{"compound": "CsRbSc6Hf8N16", "space_group": "No. 10", "method": "r2SCAN", "shear modulus μ [GPa]": 120, "elastic modulus (E) [GPa]": 296}
{"compound": "HfTe", "space_group": "No. 109", "method": "r2SCAN+rVV10", "shear modulus μ [GPa]": 58, "elastic modulus (E) [GPa]": 149}
{"compound": "Ni2SnGe", "space_group": "Pmmn", "method": "r2SCAN", "shear modulus μ [GPa]": 40, "elastic modulus (E) [GPa]": 110}
{"compound": "Cs7Ga9S16", "space_group": "No. 3", "method": "r2SCAN+rVV10", "shear modulus μ [GPa]": 8, "elastic modulus (E) [GPa]": 21}
{"compound": "RbGaH3", "space_group": "P-62m", "method": "r2SCAN", "shear modulus μ [GPa]": 7, "elastic modulus (E) [GPa]": 18}
{"compound": "iron hemiboride", "space_group": "No. 70", "method": "r2SCAN", "shear modulus μ [GPa]": 134, "elastic modulus (E) [GPa]": 338, "lab value": "Fe2B (I4/mcm): Young's modulus 300 GPa"}
{"compound": "KBa7Hf8N16", "space_group": "No. 99", "method": "r2SCAN", "shear modulus μ [GPa]": 41, "elastic modulus (E) [GPa]": 109}
{"compound": "Ca4Ga7AlO16", "space_group": "No. 4", "method": "r2SCAN", "shear modulus μ [GPa]": 43, "elastic modulus (E) [GPa]": 111}
{"compound": "TiCu6Ga6", "space_group": "No. 71", "method": "r2SCAN", "shear modulus μ [GPa]": 69, "elastic modulus (E) [GPa]": 176}
{"compound": "YBiAsCl3", "space_group": "No. 147", "method": "r2SCAN+rVV10", "shear modulus μ [GPa]": 9, "elastic modulus (E) [GPa]": 22}
{"compound": "Ba13Au14Sb14", "space_group": "P-3", "method": "r2SCAN", "shear modulus μ [GPa]": 26, "elastic modulus (E) [GPa]": 67}
{"compound": "Na2Ga2SiSe6", "space_group": "No. 140", "method": "r2SCAN+rVV10", "shear modulus μ [GPa]": 11, "elastic modulus (E) [GPa]": 30}